indium zinc oxide (amorphous, 1 In per 3 Zn), Zn atom (bonded to 3 O; to 4 O without the defect; 1.77 Å from the defect) at an O vacancy with one H 4.1 Å away (charge -1; as H on metal; the missing O was bonded to 1 In and 3 Zn; the metals nearest to the vacant site are In at 1.4 Å, Zn at 1.8 Å, Zn at 2.1 Å, Zn at 2.7 Å and Zn at 3.3 Å) / LAK on r2SCAN geometries (remark: such values missed their lab check; a learned potential made the glass; it may ionize in a larger cell; metals trap two of the electrons, and in HSE06 such forms are almost never as stable as charge +1; the sign means little, as η is near 1) / zinc-67 quadrupolar coupling C_Q -15.0 MHz
non-crystalline In–Ga–Zn oxide with [In]:[Ga]:[Zn] = 3:1:1, Zn atom (bonded to 4 O; to 5 O without the defect; 3.33 Å from the defect) at interstitial H (charge -1; as H on metal; nearest metals In at 1.8 Å, In at 2.0 Å, Ga at 3.2 Å, Zn at 3.3 Å and Ga at 3.5 Å) / HSE06 on r2SCAN geometries (remark: such values missed their lab check; a learned potential made the glass; usually not the lowest form at this charge) / zinc-67 quadrupolar coupling C_Q -20.5 MHz
amorphous In-Ga-Zn oxide (In:Ga:Zn = 5:1:6), Zn atom (bonded to 4 O; 2.80 Å from the defect) at an O vacancy holding two H (charge 0; as two H on metals; the missing O was bonded to 1 In and 2 Zn; nearest metals Zn at 1.9 Å, In at 2.1 Å, Zn at 2.1 Å, Zn at 2.8 Å and Zn at 3.0 Å) / LAK on r2SCAN geometries (remark: such values missed their lab check; a learned potential made the glass; includes a lasting rearrangement of the glass) / zinc-67 quadrupolar coupling C_Q 27.0 MHz
indium zinc oxide (amorphous, 1 In per 5 Zn), Zn atom (bonded to 4 O; 2.90 Å from the defect) at an O vacancy with one H 2.2 Å away (charge -1; as H on metal; the missing O was bonded to 4 Zn; the metals nearest to the vacant site are Zn at 1.6 Å, Zn at 1.6 Å, Zn at 1.9 Å, Zn at 2.3 Å and Zn at 3.4 Å) / r2SCAN meta-GGA (remark: such values missed their lab check; a learned potential made the glass; it may ionize in a larger cell; metals trap two of the electrons, and in HSE06 such forms are almost never as stable as charge +1) / zinc-67 quadrupolar coupling C_Q -16.7 MHz / asymmetry parameter of the nuclear quadrupole interaction 0.65
non-crystalline In–Ga–Zn oxide with [In]:[Ga]:[Zn] = 1:1:4, Zn atom (with a share of the trapped electrons; neighbours O at 1.96 and 1.97 Å; nearest metal Zn at 2.42 Å; 1.66 Å from the defect) at an O vacancy with one H 4.2 Å away (charge -1; as H on metal; the missing O was bonded to 4 Zn; the metals nearest to the vacant site are Zn at 1.5 Å, Zn at 1.7 Å, In at 2.1 Å, Zn at 2.7 Å and Zn at 3.3 Å) / HSE06 on r2SCAN geometries (remark: such values missed their lab check; a learned potential made the glass; it may ionize in a larger cell; metals trap two of the electrons, and in HSE06 such forms are almost never as stable as charge +1) / zinc-67 quadrupolar coupling C_Q 38.8 MHz / asymmetry parameter of the nuclear quadrupole interaction 0.35
indium zinc oxide (amorphous, 1 In per 2 Zn), Zn atom (bonded to 4 O; to 3 O without the defect; 3.69 Å from the defect) at an O vacancy holding one H (charge +1; as H on metal; the missing O was bonded to 2 In and 1 Zn; nearest metals Zn at 1.8 Å, In at 2.0 Å, In at 2.3 Å, In at 3.2 Å and Zn at 3.5 Å) / HSE06 on r2SCAN geometries (remark: such values missed their lab check; a learned potential made the glass) / zinc-67 quadrupolar coupling C_Q 44.4 MHz
amorphous form of InGaZnO₄, Zn atom (bonded to 4 O; 3.81 Å from the defect) at an O vacancy holding one H (charge -1; as H on metal; the missing O was bonded to 2 In and 2 Zn; nearest metals Zn at 1.8 Å, Zn at 2.0 Å, In at 2.1 Å, In at 2.6 Å and Zn at 3.8 Å) / r2SCAN meta-GGA (remark: such values missed their lab check; a learned potential made the glass; it may ionize in a larger cell; metals trap two of the electrons, and in HSE06 such forms are almost never as stable as charge +1) / zinc-67 quadrupolar coupling C_Q 31.3 MHz / asymmetry parameter of the nuclear quadrupole interaction 0.33
gallium zinc oxide (amorphous, 5 Ga per 1 Zn), Zn atom (bonded to 4 O; 3.49 Å from the defect) at an O vacancy holding one H (charge +1; as H on metal; the missing O was bonded to 2 Ga and 1 Zn; nearest metals Ga at 1.7 Å, Zn at 2.0 Å, Ga at 2.5 Å, Ga at 2.8 Å and Ga at 3.2 Å) / HSE06 on r2SCAN geometries (remark: such values missed their lab check; a learned potential made the glass) / zinc-67 quadrupolar coupling C_Q 44.3 MHz
gallium zinc oxide (amorphous, 1 Ga per 5 Zn), Zn atom (bonded to 4 O; 2.88 Å from the defect) at interstitial H (charge -1; as a hydroxyl; nearest metals Zn at 2.5 Å, Zn at 2.5 Å, Zn at 2.6 Å, Zn at 2.6 Å and Zn at 2.9 Å) / HSE06 on r2SCAN geometries (remark: such values missed their lab check; a learned potential made the glass; it may ionize in a larger cell; metals trap two of the electrons, and in HSE06 such forms are almost never as stable as charge +1; includes a lasting rearrangement of the glass) / zinc-67 quadrupolar coupling C_Q -8.0 MHz
non-crystalline In–Ga–Zn oxide with [In]:[Ga]:[Zn] = 1:3:6, Zn atom (bonded to 4 O; 2.98 Å from the defect) at an O vacancy (charge 0; the missing O was bonded to 1 Ga and 3 Zn; nearest metals Ga at 1.6 Å, Zn at 1.7 Å, Zn at 1.8 Å, Zn at 2.7 Å and Zn at 3.0 Å) / LAK on r2SCAN geometries (remark: such values missed their lab check; a learned potential made the glass) / zinc-67 quadrupolar coupling C_Q -16.9 MHz
non-crystalline In–Ga–Zn oxide with [In]:[Ga]:[Zn] = 2:1:2, Zn atom (bonded to 4 O; 2.69 Å from the defect) at interstitial H (charge -1; as a hydroxyl; nearest metals Zn at 2.4 Å, In at 2.5 Å, Zn at 2.7 Å, In at 2.9 Å and In at 3.0 Å) / HSE06 on r2SCAN geometries (remark: such values missed their lab check; a learned potential made the glass; it may ionize in a larger cell; metals trap two of the electrons, and in HSE06 such forms are almost never as stable as charge +1) / zinc-67 quadrupolar coupling C_Q -20.6 MHz
non-crystalline In–Ga–Zn oxide with [In]:[Ga]:[Zn] = 5:1:3, Zn atom (bonded to 4 O; 2.37 Å from the defect) at interstitial H (charge -1; as a hydroxyl; nearest metals Zn at 2.4 Å, Zn at 2.5 Å, In at 2.7 Å, In at 3.0 Å and Zn at 3.1 Å) / LAK on r2SCAN geometries (remark: such values missed their lab check; a learned potential made the glass; it may ionize in a larger cell; metals trap two of the electrons, and in HSE06 such forms are almost never as stable as charge +1; the sign means little, as η is near 1) / zinc-67 quadrupolar coupling C_Q -21.1 MHz
indium zinc oxide (amorphous, 2 In per 1 Zn), Zn atom (bonded to 4 O; to 5 O without the defect; 2.50 Å from the defect) at an O vacancy (charge +2; the missing O was bonded to 2 In and 2 Zn; nearest metals Zn at 2.1 Å, In at 2.4 Å, Zn at 2.5 Å, In at 2.7 Å and In at 3.2 Å) / r2SCAN meta-GGA (remark: such values missed their lab check; a learned potential made the glass) / zinc-67 quadrupolar coupling C_Q -18.0 MHz / asymmetry parameter of the nuclear quadrupole interaction 0.44
gallium zinc oxide (amorphous, 1 Ga per 1 Zn), Zn atom (with a share of the trapped electrons; neighbours O at 1.93, 2.13 and 2.21 Å; nearest metal Ga at 2.39 Å; 1.84 Å from the defect) at an O vacancy (charge 0; the missing O was bonded to 2 Ga and 1 Zn; nearest metals Ga at 1.4 Å, Zn at 1.8 Å, Ga at 2.0 Å, Zn at 3.1 Å and Zn at 3.2 Å) / LAK on r2SCAN geometries (remark: such values missed their lab check; a learned potential made the glass) / zinc-67 quadrupolar coupling C_Q 25.5 MHz / asymmetry parameter of the nuclear quadrupole interaction 0.76
amorphous In-Ga-Zn oxide (In:Ga:Zn = 10:1:1), Zn atom (bonded to 4 O at 1.92 to 2.03 Å), defect-free, quenched sample 5 / r2SCAN with semicore states (remark: such values missed their lab check; a learned potential made the glass) / zinc-67 quadrupolar coupling C_Q 20.2 MHz
non-crystalline In–Ga–Zn oxide with [In]:[Ga]:[Zn] = 1:3:2, Zn atom (bonded to 4 O; 3.74 Å from the defect) at interstitial H (charge -1; as a hydroxyl; nearest metals Ga at 2.3 Å, Zn at 2.4 Å, Zn at 2.7 Å, In at 2.8 Å and Ga at 2.8 Å) / HSE06 on r2SCAN geometries (remark: such values missed their lab check; a learned potential made the glass; metals trap two of the electrons, and in HSE06 such forms are almost never as stable as charge +1; includes a lasting rearrangement of the glass; the sign means little, as η is near 1) / zinc-67 quadrupolar coupling C_Q 19.9 MHz
non-crystalline In–Ga–Zn oxide with [In]:[Ga]:[Zn] = 2:1:3, Zn atom (bonded to 4 O; 3.48 Å from the defect) at an O vacancy (charge +2; the missing O was bonded to 3 In and 1 Zn; nearest metals In at 2.3 Å, In at 2.3 Å, In at 2.4 Å, Zn at 2.8 Å and Zn at 3.3 Å) / HSE06 on r2SCAN geometries (remark: such values missed their lab check; a learned potential made the glass) / zinc-67 quadrupolar coupling C_Q 11.2 MHz
non-crystalline In–Ga–Zn oxide with [In]:[Ga]:[Zn] = 3:2:1, Zn atom (bonded to 4 O and 1 H; to 4 O without the defect; 1.77 Å from the defect) at an O vacancy holding one H (charge -1; as H on metal; the missing O was bonded to 1 In, 1 Ga and 2 Zn; nearest metals Ga at 1.8 Å, Zn at 2.1 Å, In at 2.4 Å, Zn at 2.7 Å and Ga at 3.2 Å) / LAK on r2SCAN geometries (remark: such values missed their lab check; a learned potential made the glass; it may ionize in a larger cell; metals trap two of the electrons, and in HSE06 such forms are almost never as stable as charge +1) / zinc-67 quadrupolar coupling C_Q -19.4 MHz
non-crystalline In–Ga–Zn oxide with [In]:[Ga]:[Zn] = 1:2:1, Zn atom (bonded to 4 O; 3.16 Å from the defect) at interstitial H (charge -1; as H on metal; nearest metals Ga at 1.6 Å, Zn at 2.1 Å, In at 2.8 Å, Zn at 3.0 Å and Zn at 3.2 Å) / r2SCAN meta-GGA (remark: such values missed their lab check; a learned potential made the glass; usually not the lowest form at this charge) / zinc-67 quadrupolar coupling C_Q 30.0 MHz / asymmetry parameter of the nuclear quadrupole interaction 0.51
amorphous Ga-Zn oxide (Ga:Zn = 2:1), Zn atom (bonded to 5 O; to 6 O without the defect; 3.55 Å from the defect) at interstitial H (charge +1; as a hydroxyl; nearest metals Ga at 2.4 Å, Ga at 2.5 Å, Zn at 2.5 Å, Ga at 2.6 Å and Ga at 3.4 Å) / r2SCAN meta-GGA (remark: such values missed their lab check; a learned potential made the glass; includes a lasting rearrangement of the glass) / zinc-67 quadrupolar coupling C_Q -20.7 MHz / asymmetry parameter of the nuclear quadrupole interaction 0.72
non-crystalline In–Ga–Zn oxide with [In]:[Ga]:[Zn] = 1:1:2, Zn atom (bonded to 4 O; 2.24 Å from the defect) at an O vacancy (charge +2; the missing O was bonded to 1 Ga and 3 Zn; nearest metals Zn at 2.2 Å, Zn at 2.3 Å, Zn at 2.3 Å, Ga at 2.7 Å and Zn at 3.2 Å) / r2SCAN meta-GGA (remark: such values missed their lab check; a learned potential made the glass) / zinc-67 quadrupolar coupling C_Q 47.8 MHz / asymmetry parameter of the nuclear quadrupole interaction 0.24
gallium zinc oxide (amorphous, 1 Ga per 2 Zn), Zn atom (bonded to 5 O at 1.95 to 2.26 Å), defect-free, quenched sample 4 / r2SCAN with semicore states (remark: such values missed their lab check; a learned potential made the glass) / zinc-67 quadrupolar coupling C_Q 22.9 MHz
non-crystalline In–Ga–Zn oxide with [In]:[Ga]:[Zn] = 2:1:1, Zn atom (bonded to 6 O at 2.07 to 2.21 Å), defect-free, quenched sample 8 / LAK on r2SCAN geometries (remark: such values missed their lab check; a learned potential made the glass) / zinc-67 quadrupolar coupling C_Q 8.5 MHz
indium zinc oxide (amorphous, 1 In per 1 Zn), Zn atom (bonded to 4 O at 1.92 to 2.06 Å), defect-free, quenched sample 6 / r2SCAN with semicore states (remark: such values missed their lab check; a learned potential made the glass) / zinc-67 quadrupolar coupling C_Q 21.8 MHz